Relaxed structures from a DFT study of interstitial O near the interface of orthorhombic Hf0.5Zr0.5O2(100) on amorphous SiO2

They can include metastable forms and reference structures, such as a clean host or a free molecule. Learned potentials proposed many of the starting structures, and made any amorphous part.

A periodic cell (Hf25O175Si37Zr25, charge +2, net moment 2 μB), relaxed in r2SCAN:
262
Lattice="11.3069 0 0 0.0483 11.343 0 0 0 25.8547" pbc="T T T"
O 2.913 6.069 0.14
O 11.264 10.154 0.077
O 6.696 1.102 0.177
O 4.944 7.686 0.237
O 9.28 1.883 0.332
O 0.212 6.48 0.293
O 7.267 8.819 0.297
O 4.827 4.152 0.417
O 2.486 10.941 0.36
Zr 2.378 1.826 0.935
Hf 3.587 9.328 1.082
Zr 9.065 4 1.182
Hf 1.442 5.062 1.258
Zr 4.673 5.887 1.304
Zr 0.056 8.505 1.252
Zr 6.827 10.727 1.271
Hf 10.46 0.544 1.42
Hf 5.843 2.794 1.364
Hf 8.221 7.374 1.45
O 10.988 3.88 1.653
O 4.207 1.605 1.793
O 6.652 6.128 1.771
O 8.784 10.723 1.757
O 1.91 8.383 1.868
O 5.344 10.057 2.42
O 0.895 1.064 2.456
O 7.621 3.316 2.489
O 2.007 3.361 2.507
O 3.088 5.541 2.567
O 9.926 7.877 2.555
O 8.86 5.599 2.652
O 4.194 7.858 2.678
O 11.043 10.175 2.68
O 6.451 1.024 2.756
O 9.769 1.726 3.018
O 5.25 4.094 2.997
O 0.714 6.212 2.968
O 7.514 8.57 2.984
O 3.009 10.684 3.004
Zr 4.583 0.496 3.641
Zr 0.236 2.829 3.631
Zr 7.04 5.119 3.725
Zr 2.463 7.367 3.713
Zr 9.277 9.669 3.75
Hf 5.663 8.597 3.999
Hf 1.256 10.883 4
Hf 7.928 1.795 4.06
Hf 3.442 4.061 4.063
Hf 10.303 6.301 4.067
O 3.521 1.998 4.475
O 10.345 4.237 4.484
O 5.817 6.535 4.458
O 1.26 8.806 4.495
O 8.106 11.089 4.508
O 0.502 1.296 5.021
O 5.067 10.343 5.049
O 7.289 3.553 5.08
O 2.787 5.808 5.101
O 9.582 8.082 5.07
O 1.681 3.555 5.251
O 8.486 5.816 5.26
O 3.951 8.091 5.275
O 10.73 10.384 5.272
O 6.207 1.288 5.358
O 9.183 2.011 5.736
O 4.696 4.25 5.725
O 0.215 6.527 5.723
O 6.978 8.809 5.67
O 2.487 11.094 5.697
Zr 2.311 1.809 6.327
Zr 4.58 6.351 6.337
Zr 0.079 8.639 6.319
Zr 6.858 10.885 6.333
Zr 9.105 4.074 6.351
Hf 10.365 0.635 6.649
Hf 8.127 7.427 6.638
Hf 5.856 2.873 6.71
Hf 1.368 5.132 6.692
Hf 3.653 9.698 6.653
O 6.438 6.227 7.109
O 1.935 8.565 7.129
O 4.141 1.734 7.2
O 10.954 3.983 7.165
O 8.691 10.832 7.172
O 0.833 1.129 7.61
O 7.632 3.432 7.738
O 3.149 5.665 7.7
O 9.905 7.953 7.656
O 5.413 10.238 7.686
O 11.039 10.225 7.848
O 8.781 5.693 7.873
O 4.285 7.987 7.873
O 6.532 1.164 8.005
O 1.995 3.4 7.961
O 7.515 8.569 8.328
O 9.766 1.764 8.418
O 5.238 3.955 8.438
O 0.758 6.267 8.356
O 3.064 10.824 8.382
Zr 2.513 7.442 8.92
Zr 9.217 9.747 8.931
Zr 4.758 0.649 9.017
Zr 0.181 2.896 8.995
Zr 6.947 5.224 8.963
Hf 10.22 6.428 9.219
Hf 1.224 10.835 9.185
Hf 5.705 8.713 9.331
Hf 7.94 1.933 9.398
Hf 3.427 4.039 9.402
O 5.701 6.617 9.691
O 1.207 8.777 9.656
O 10.308 4.365 9.834
O 3.529 1.976 10.01
O 8.283 11.285 9.972
O 0.624 1.227 10.136
O 2.73 5.835 10.279
O 9.612 8.167 10.251
O 5.146 10.47 10.296
O 7.305 3.713 10.439
O 8.417 5.99 10.432
O 10.717 10.395 10.391
O 3.898 8.213 10.549
O 6.191 1.463 10.666
O 1.609 3.556 10.658
O 7.04 8.969 10.943
O 11.318 6.56 11.041
O 4.668 4.311 11.075
O 2.257 10.85 11.142
O 9.178 2.218 11.161
Zr 9.042 4.299 11.54
Zr 4.453 6.42 11.486
Zr 0.15 8.682 11.486
Zr 2.183 1.562 11.565
Hf 10.024 0.43 11.709
Zr 6.748 10.971 11.735
Hf 1.238 5.286 11.901
Hf 8.251 7.582 11.872
Hf 5.905 3.061 12.171
O 6.388 6.419 12.173
O 1.855 8.237 12.296
Hf 3.37 9.532 12.355
O 10.874 4.013 12.535
O 0.284 1.504 12.646
O 8.483 11.13 12.611
O 3.018 5.829 12.875
O 9.902 8.214 12.91
O 3.49 0.993 12.992
O 8.783 5.838 13.027
O 11.001 10.35 12.974
O 5.188 10.404 13.14
O 6.098 1.285 13.187
O 4.618 7.788 13.198
O 1.896 3.3 13.307
O 7.455 3.844 13.26
Si 0.281 2.897 13.451
O 7.294 8.34 13.538
O 4.53 3.439 13.611
Si 6.111 7.287 13.593
Si 4.805 0.519 13.839
O 0.804 5.881 13.81
Si 10.352 9.307 14.056
Si 7.813 5.191 14.188
O 2.703 9.888 14.195
Si 3.162 3.528 14.433
Si 2.282 6.148 14.371
O 6.488 6.07 14.636
O 0.32 8.729 14.843
O 11.003 2.708 14.891
O 2.89 4.907 15.22
O 2.554 7.472 15.227
Si 1.884 8.954 15.219
O 9.217 9.641 15.153
O 4.755 0.682 15.459
O 2.856 2.357 15.509
O 8.688 5.009 15.522
O 0.352 0.311 15.978
Si 11.048 1.781 16.219
Si 4.093 1.845 16.418
O 9.517 7.386 16.461
O 9.501 1.588 16.638
O 5.051 3.165 16.569
Si 9.224 8.978 16.652
O 1.797 9.586 16.725
Si 9.411 5.802 16.754
O 10.81 5.043 17.062
Si 0.555 10.53 17.165
O 0.548 2.654 17.314
O 7.49 3.101 17.366
O 7.802 9.187 17.447
O 10.466 9.71 17.418
Si 6.027 3.609 17.785
O 3.656 1.425 17.926
Si 8.697 2.196 17.898
Si 11.094 3.835 18.12
O 8.637 5.603 18.142
O 6.087 5.19 18.163
O 0.815 0.046 18.506
O 8.075 0.973 18.735
O 9.749 3.126 18.726
Si 7.103 8.951 18.918
Si 7.328 5.84 19.021
O 5.535 2.796 19.094
O 5.494 9.136 19.204
O 0.703 4.359 19.32
O 7.304 7.411 19.318
Si 4.231 1.889 19.391
O 1.29 6.961 19.657
O 7.845 9.966 19.939
Si 8.464 0.086 20.021
Si 0.333 11.01 19.985
O 0.57 9.43 20.07
O 10.092 11.317 20.146
O 4.692 0.578 20.193
Si 1.197 5.488 20.322
O 3.268 2.699 20.44
O 7.454 5.079 20.439
O 3.111 8.775 20.405
Si 1.575 8.293 20.54
Si 4.715 8.85 20.615
O 2.663 5.176 20.896
O 1.035 0.484 21.147
O 7.974 0.882 21.319
O 5.069 4.379 21.285
O 5.227 7.49 21.348
Si 3.543 3.96 21.453
O 0.22 5.566 21.629
Si 6.585 4.636 21.719
O 5.066 9.971 21.742
Si 4.686 0.199 21.768
O 1.104 7.994 22.078
O 7.224 3.281 22.302
O 3.273 0.462 22.456
Si 7.232 1.683 22.462
Si 1.696 0.676 22.588
O 5.741 1.089 22.611
O 10.115 3.28 22.658
Si 0.51 6.662 22.777
O 6.526 5.803 22.855
Si 5.501 7.06 22.88
O 3.271 3.772 23.055
O 1.365 2.137 23.218
O 4.115 6.746 23.647
O 10.432 6.768 23.643
O 1.222 10.904 23.669
O 8.085 1.432 23.828
O 10.21 3.7 23.782
O 6.22 8.238 23.766
O 1.628 6.262 23.852
Si 2.442 2.938 24.168
Si 2.846 6.999 24.634
O 3.291 1.844 25
Si 10.172 6.655 25.213
O 2.633 8.508 25.179
Si 7.904 1.942 25.315
Si 5.904 8.694 25.26
Si 1.158 11.035 25.256
O 1.773 3.655 25.543
O 5.235 10.124 25.646
O 7.42 3.435 25.727
O 0.554 1.152 25.778
O 9.029 5.661 25.811
O 9.655 8.053 25.852

A periodic cell (Hf25O175Si37Zr25, charge +1, net moment 1 μB), relaxed in r2SCAN:
262
Lattice="11.3069 0 0 0.0483 11.343 0 0 0 25.8547" pbc="T T T"
O 8.709 5.844 0.086
O 2.896 6.052 0.129
O 11.24 10.163 0.05
O 6.713 1.073 0.166
O 4.933 7.68 0.223
O 9.287 1.869 0.324
O 0.139 6.395 0.347
O 7.267 8.832 0.268
O 4.865 4.158 0.402
O 2.472 10.917 0.356
Zr 2.384 1.806 0.936
Zr 9.084 4.048 1.071
Hf 3.559 9.3 1.072
Zr 11.321 8.462 1.161
Hf 5.871 2.784 1.343
Hf 1.427 5.038 1.257
Zr 4.671 5.881 1.294
Zr 6.821 10.706 1.274
Hf 10.463 0.539 1.407
Hf 8.23 7.398 1.418
O 10.977 3.844 1.719
O 8.786 10.717 1.742
O 4.221 1.601 1.782
O 1.881 8.343 1.844
O 6.602 6.21 1.854
O 0.897 1.062 2.447
O 7.645 3.313 2.439
O 5.313 10.055 2.403
O 2.015 3.343 2.513
O 9.923 7.888 2.539
O 3.088 5.53 2.554
O 8.855 5.598 2.655
O 4.176 7.856 2.676
O 11.048 10.167 2.657
O 6.457 1.013 2.75
O 9.776 1.673 3.043
O 5.256 4.081 2.988
O 0.715 6.174 2.998
O 7.499 8.649 2.988
O 2.994 10.682 2.996
Zr 4.577 0.489 3.621
Zr 0.219 2.831 3.614
Zr 7.044 5.121 3.693
Zr 2.439 7.358 3.691
Zr 9.278 9.68 3.72
Hf 7.934 1.798 4.034
Hf 3.441 4.053 4.045
Hf 10.287 6.298 4.049
Hf 5.661 8.588 3.979
Hf 1.239 10.878 3.979
O 3.52 1.991 4.469
O 10.337 4.234 4.503
O 5.819 6.534 4.479
O 1.254 8.801 4.492
O 8.111 11.096 4.514
O 0.5 1.288 5.018
O 5.066 10.336 5.033
O 7.291 3.549 5.062
O 2.785 5.801 5.09
O 9.573 8.083 5.055
O 1.68 3.549 5.247
O 6.199 1.287 5.348
O 8.476 5.817 5.259
O 3.939 8.087 5.271
O 10.726 10.381 5.265
O 9.177 2.011 5.739
O 4.693 4.246 5.72
O 0.202 6.526 5.725
O 6.963 8.807 5.678
O 2.483 11.088 5.69
Zr 2.307 1.801 6.307
Zr 9.103 4.073 6.332
Zr 4.58 6.35 6.315
Zr 0.073 8.633 6.299
Zr 6.857 10.884 6.309
Hf 10.363 0.632 6.627
Hf 8.12 7.426 6.62
Hf 3.65 9.692 6.632
Hf 5.857 2.87 6.688
Hf 1.363 5.128 6.673
O 6.433 6.229 7.115
O 1.929 8.564 7.125
O 4.138 1.734 7.193
O 10.951 3.981 7.166
O 8.687 10.832 7.17
O 0.827 1.127 7.602
O 9.896 7.954 7.648
O 7.625 3.431 7.73
O 3.142 5.662 7.69
O 5.407 10.238 7.673
O 11.036 10.221 7.837
O 8.778 5.691 7.868
O 4.28 7.985 7.869
O 6.531 1.161 7.998
O 1.992 3.395 7.955
O 7.513 8.569 8.33
O 9.763 1.761 8.417
O 5.236 3.954 8.431
O 0.754 6.265 8.352
O 3.061 10.823 8.374
Zr 6.942 5.223 8.946
Zr 2.507 7.439 8.902
Zr 9.215 9.746 8.914
Zr 4.753 0.647 8.995
Zr 0.177 2.894 8.979
Hf 10.215 6.428 9.204
Hf 1.219 10.834 9.166
Hf 5.701 8.713 9.313
Hf 7.936 1.934 9.381
Hf 3.424 4.04 9.38
O 5.697 6.618 9.688
O 1.206 8.776 9.651
O 10.306 4.365 9.83
O 3.528 1.976 10.001
O 8.283 11.285 9.972
O 0.626 1.224 10.124
O 9.609 8.166 10.244
O 2.729 5.833 10.269
O 5.146 10.47 10.282
O 7.302 3.712 10.431
O 8.413 5.99 10.424
O 10.714 10.394 10.379
O 3.893 8.213 10.546
O 1.604 3.554 10.649
O 6.189 1.463 10.657
O 7.031 8.966 10.944
O 11.315 6.56 11.033
O 4.664 4.309 11.067
O 2.258 10.848 11.133
O 9.174 2.219 11.155
Zr 2.182 1.561 11.547
Zr 9.041 4.298 11.527
Zr 4.453 6.418 11.472
Zr 0.147 8.682 11.471
Hf 10.014 0.429 11.693
Zr 6.746 10.972 11.719
Hf 1.236 5.284 11.883
Hf 8.247 7.58 11.859
Hf 5.904 3.059 12.152
O 6.388 6.411 12.167
O 1.848 8.238 12.293
Hf 3.368 9.528 12.335
O 10.872 4.012 12.527
O 0.279 1.501 12.632
O 8.479 11.128 12.607
O 3.013 5.827 12.862
O 9.898 8.212 12.9
O 3.485 0.997 12.984
O 8.782 5.835 13.019
O 10.996 10.351 12.962
O 5.181 10.403 13.126
O 6.094 1.285 13.176
O 4.618 7.781 13.192
O 1.896 3.296 13.296
O 7.452 3.839 13.252
Si 0.281 2.893 13.436
O 7.294 8.33 13.536
O 4.532 3.439 13.602
Si 6.11 7.279 13.584
Si 4.801 0.518 13.825
O 0.8 5.877 13.798
Si 10.348 9.306 14.041
Si 7.811 5.186 14.176
O 2.704 9.886 14.182
Si 3.162 3.526 14.419
Si 2.279 6.145 14.355
O 6.485 6.062 14.63
O 0.316 8.731 14.833
O 11.012 2.705 14.88
O 9.215 9.636 15.142
O 2.888 4.905 15.206
O 2.549 7.468 15.214
Si 1.883 8.952 15.202
O 4.753 0.679 15.448
O 2.859 2.361 15.502
O 8.684 5.002 15.514
O 0.354 0.307 15.971
Si 11.056 1.78 16.207
Si 4.096 1.844 16.407
O 9.514 7.379 16.453
O 9.508 1.594 16.624
O 5.061 3.159 16.559
Si 9.223 8.972 16.64
Si 9.41 5.794 16.745
O 1.798 9.58 16.711
O 10.81 5.037 17.048
Si 0.556 10.522 17.155
O 0.557 2.651 17.302
O 7.497 3.095 17.368
O 7.801 9.183 17.433
O 10.465 9.704 17.405
Si 6.032 3.603 17.779
O 3.659 1.426 17.917
Si 8.711 2.194 17.892
Si 11.108 3.835 18.11
O 8.639 5.594 18.135
O 6.091 5.186 18.153
O 0.816 0.033 18.498
O 8.099 0.961 18.721
O 9.764 3.124 18.717
Si 7.106 8.946 18.907
Si 7.33 5.834 19.015
O 5.536 2.792 19.086
O 5.496 9.123 19.193
O 0.727 4.365 19.295
O 7.312 7.406 19.304
Si 4.234 1.883 19.386
O 1.346 6.951 19.645
O 7.851 9.961 19.924
Si 8.479 0.077 20.013
Si 0.346 10.986 19.98
O 0.58 9.406 20.053
O 10.105 11.295 20.143
O 4.703 0.568 20.176
Si 1.204 5.486 20.322
O 3.273 2.683 20.442
O 7.446 5.08 20.434
O 3.12 8.796 20.419
Si 1.59 8.279 20.548
Si 4.726 8.847 20.614
O 2.656 5.149 20.92
O 1.059 0.455 21.134
O 7.983 0.88 21.299
O 5.076 4.348 21.288
O 5.221 7.479 21.34
Si 3.546 3.939 21.469
O 0.188 5.584 21.585
Si 6.589 4.627 21.721
O 5.114 9.97 21.725
Si 4.71 0.194 21.755
O 1.111 7.97 22.073
O 7.262 3.282 22.291
O 3.294 0.426 22.441
Si 7.256 1.685 22.453
Si 1.717 0.654 22.579
O 5.756 1.105 22.586
Si 0.462 6.649 22.774
O 6.51 5.794 22.853
Si 5.479 7.048 22.879
O 3.291 3.753 23.071
O 1.394 2.117 23.192
O 4.085 6.733 23.629
O 10.399 6.83 23.622
O 1.236 10.888 23.658
O 8.105 1.407 23.811
O 1.588 6.242 23.848
O 6.193 8.231 23.755
O 10.824 3.916 23.972
Si 2.448 2.91 24.172
Si 2.811 6.975 24.62
O 10.186 4.55 24.93
O 3.295 1.805 24.991
Si 10.105 6.435 25.171
O 2.601 8.485 25.165
Si 1.15 11.029 25.245
Si 7.921 1.915 25.301
Si 5.89 8.693 25.25
O 1.81 3.62 25.568
O 5.214 10.116 25.639
O 7.41 3.404 25.682
O 0.564 1.149 25.767
O 9.696 7.966 25.805

A periodic cell (Hf25O175Si37Zr25, charge +2), relaxed in r2SCAN:
262
Lattice="11.3069 0 0 0.0483 11.343 0 0 0 25.8547" pbc="T T T"
O 2.909 6.065 0.139
O 11.276 10.16 0.085
O 6.681 1.095 0.165
O 4.94 7.685 0.23
O 9.262 1.822 0.328
O 0.189 6.477 0.301
O 7.267 8.819 0.286
O 4.855 4.16 0.396
O 2.498 10.953 0.351
Zr 2.379 1.824 0.944
Zr 9.094 4.001 1.11
Hf 3.592 9.333 1.085
Hf 5.86 2.792 1.342
Hf 1.438 5.075 1.27
Zr 4.68 5.886 1.297
Zr 0.062 8.506 1.256
Zr 6.832 10.723 1.265
Hf 10.462 0.532 1.422
Hf 8.229 7.38 1.439
O 10.995 3.872 1.684
O 4.217 1.61 1.778
O 6.65 6.146 1.771
O 8.788 10.706 1.76
O 1.919 8.381 1.866
O 7.646 3.313 2.442
O 5.35 10.057 2.413
O 0.907 1.063 2.452
O 2.019 3.362 2.495
O 3.096 5.542 2.563
O 8.873 5.595 2.623
O 9.93 7.878 2.552
O 6.46 1.025 2.743
O 4.201 7.86 2.675
O 11.051 10.171 2.682
O 9.781 1.705 3.024
O 5.263 4.091 2.98
O 0.72 6.215 2.963
O 7.518 8.573 2.983
O 3.017 10.685 2.993
Zr 4.595 0.497 3.634
Zr 0.24 2.828 3.626
Zr 7.057 5.115 3.696
Zr 2.473 7.368 3.713
Zr 9.279 9.668 3.748
Hf 7.938 1.797 4.04
Hf 5.673 8.591 3.993
Hf 1.265 10.882 3.997
Hf 3.454 4.057 4.054
Hf 10.3 6.298 4.056
O 3.526 1.996 4.463
O 10.35 4.235 4.482
O 5.827 6.527 4.45
O 1.271 8.807 4.492
O 8.109 11.091 4.502
O 0.508 1.292 5.018
O 5.073 10.34 5.04
O 7.298 3.55 5.055
O 2.795 5.804 5.093
O 9.587 8.079 5.064
O 1.688 3.553 5.238
O 8.49 5.815 5.244
O 6.208 1.288 5.343
O 3.958 8.086 5.27
O 10.735 10.381 5.268
O 9.185 2.007 5.729
O 4.702 4.245 5.715
O 0.221 6.526 5.71
O 6.984 8.809 5.665
O 2.496 11.093 5.691
Zr 2.315 1.808 6.319
Zr 9.11 4.07 6.338
Zr 4.588 6.346 6.328
Zr 0.084 8.636 6.312
Zr 6.862 10.887 6.322
Hf 10.368 0.632 6.641
Hf 8.132 7.423 6.629
Hf 3.659 9.695 6.646
Hf 5.863 2.868 6.697
Hf 1.372 5.13 6.682
O 6.444 6.224 7.102
O 1.94 8.564 7.123
O 4.147 1.731 7.19
O 10.959 3.979 7.155
O 8.695 10.829 7.164
O 0.838 1.126 7.603
O 9.909 7.95 7.649
O 7.635 3.429 7.724
O 3.154 5.662 7.691
O 5.419 10.235 7.677
O 11.043 10.222 7.842
O 2 3.397 7.949
O 8.786 5.689 7.862
O 4.29 7.984 7.866
O 6.537 1.161 7.993
O 0.761 6.264 8.346
O 7.52 8.563 8.321
O 9.77 1.762 8.409
O 5.242 3.952 8.426
O 3.069 10.82 8.375
Zr 2.517 7.439 8.912
Zr 9.22 9.743 8.923
Zr 4.763 0.646 9.007
Zr 0.186 2.894 8.985
Zr 6.951 5.22 8.952
Hf 10.223 6.424 9.21
Hf 1.228 10.831 9.177
Hf 5.71 8.71 9.321
Hf 7.945 1.93 9.388
Hf 3.432 4.037 9.39
O 1.21 8.773 9.65
O 5.704 6.613 9.682
O 10.31 4.362 9.824
O 3.532 1.973 9.999
O 8.285 11.282 9.963
O 0.626 1.223 10.127
O 9.615 8.164 10.244
O 2.734 5.832 10.27
O 5.152 10.467 10.284
O 7.308 3.709 10.428
O 8.42 5.987 10.422
O 10.72 10.392 10.384
O 3.901 8.21 10.543
O 1.611 3.554 10.643
O 6.194 1.46 10.656
O 7.043 8.966 10.935
O 11.32 6.557 11.032
O 4.671 4.308 11.065
O 2.26 10.846 11.134
O 9.181 2.215 11.152
Zr 9.045 4.296 11.531
Zr 4.456 6.418 11.477
Zr 0.151 8.679 11.479
Zr 2.186 1.56 11.553
Hf 10.027 0.427 11.702
Zr 6.75 10.968 11.725
Hf 1.242 5.283 11.89
Hf 8.253 7.578 11.863
Hf 5.909 3.057 12.16
O 6.391 6.416 12.165
O 1.855 8.234 12.291
Hf 3.37 9.528 12.35
O 10.877 4.011 12.523
O 0.287 1.501 12.638
O 8.485 11.128 12.603
O 3.02 5.829 12.866
O 9.903 8.211 12.902
O 3.491 0.991 12.98
O 8.786 5.834 13.018
O 11 10.348 12.968
O 5.188 10.4 13.13
O 6.099 1.282 13.177
O 4.62 7.785 13.192
O 1.901 3.302 13.287
O 7.457 3.84 13.251
Si 0.287 2.897 13.439
O 7.296 8.336 13.53
O 4.535 3.439 13.6
Si 6.114 7.283 13.585
Si 4.806 0.516 13.827
O 0.806 5.879 13.799
Si 10.349 9.304 14.049
Si 7.816 5.187 14.179
O 2.701 9.885 14.19
Si 3.164 3.529 14.417
Si 2.283 6.148 14.361
O 6.49 6.066 14.628
O 0.317 8.728 14.838
O 11.021 2.716 14.884
O 9.212 9.634 15.146
O 2.892 4.905 15.208
O 2.551 7.471 15.221
Si 1.88 8.953 15.214
O 4.749 0.677 15.447
O 2.849 2.355 15.487
O 8.688 5.003 15.515
O 0.347 0.312 15.974
Si 11.05 1.787 16.209
Si 4.081 1.84 16.4
O 9.511 7.382 16.46
O 9.497 1.604 16.611
O 5.041 3.157 16.556
Si 9.215 8.974 16.646
O 1.789 9.586 16.72
Si 9.402 5.797 16.752
O 10.8 5.041 17.069
Si 0.546 10.529 17.159
O 0.545 2.653 17.313
O 7.479 3.093 17.362
O 7.792 9.181 17.44
O 10.456 9.71 17.412
Si 6.013 3.597 17.776
O 3.632 1.422 17.904
Si 8.692 2.19 17.88
Si 11.086 3.83 18.122
O 8.617 5.598 18.134
O 6.068 5.177 18.158
O 0.799 0.044 18.504
O 8.081 0.948 18.699
O 9.739 3.116 18.719
Si 7.09 8.947 18.911
Si 7.308 5.832 19.013
O 5.517 2.778 19.081
O 5.483 9.149 19.208
O 0.692 4.351 19.325
O 7.275 7.403 19.305
Si 4.202 1.885 19.37
O 1.266 6.956 19.653
O 7.841 9.955 19.932
Si 8.452 0.08 20.003
Si 0.317 11.007 19.982
O 0.555 9.428 20.069
O 4.639 0.569 20.176
O 10.078 11.315 20.156
Si 1.194 5.483 20.321
O 3.241 2.705 20.413
O 7.434 5.074 20.432
O 3.096 8.773 20.389
Si 1.561 8.289 20.531
Si 4.697 8.863 20.614
O 2.679 5.189 20.865
O 1.018 0.483 21.144
O 7.938 0.894 21.278
O 5.073 4.325 21.309
O 5.214 7.504 21.347
Si 3.53 3.956 21.434
O 0.232 5.547 21.64
Si 6.587 4.625 21.724
O 5.023 9.989 21.748
Si 4.652 0.221 21.758
O 1.103 7.988 22.071
O 7.268 3.29 22.317
Si 7.221 1.685 22.444
O 3.249 0.513 22.46
Si 1.666 0.684 22.588
O 5.713 1.129 22.572
O 6.513 5.804 22.845
Si 0.506 6.661 22.776
Si 5.489 7.063 22.875
O 3.214 3.773 23.028
O 1.303 2.143 23.231
O 4.104 6.745 23.643
O 10.422 6.793 23.629
O 1.215 10.906 23.669
O 8.055 1.369 23.807
O 10.283 3.327 23.828
O 6.212 8.24 23.758
O 1.615 6.27 23.862
Si 2.404 2.952 24.159
Si 2.84 7.002 24.636
O 10.412 4.032 24.808
O 3.272 1.876 24.99
Si 10.166 6.682 25.201
O 2.628 8.511 25.182
Si 7.904 1.905 25.291
Si 5.901 8.693 25.254
Si 1.163 11.041 25.258
O 1.729 3.667 25.528
O 5.232 10.122 25.642
O 7.448 3.415 25.671
O 0.557 1.158 25.778
O 8.968 5.741 25.806
O 9.673 8.088 25.844
